Simulation summary

formula	symmetry	system	theory	remark	initial-state S 2p binding-energy shift with respect to the S_Si defect with charge 0 [eV]
diamond cubic Si	Fd-3m	Al on Si's site next to S on Si's site, charge +1, atom: S with 3 Si at 2.39 Å and 1 Al at 2.49 Å, part of the defect	r2SCAN ΔSCF	such values missed their lab check, which had only other elements; one k-point can split like atoms by about 0.3 eV	0.75